First-principles data

1. MnN (P63mc), +2% biaxial strain in the (0001) plane: PBEsol computed band gap 0.0 eV